The removal of one surface atom as SiF4(g) on β-Si3N4(0001) with 6.0 F and 6.0 NH per nm², after replacing 4.0 N per nm² by 3 F each (1.50 nm² cell) was studied in HSE06//r2SCAN+rVV10 (remark: not checked against measurements; a rebuilt layer, which a real surface needn't reach; an upper bound), where its lowest-energy removal cost among the sites examined, any ligands taken off the surface equals 0.53 eV.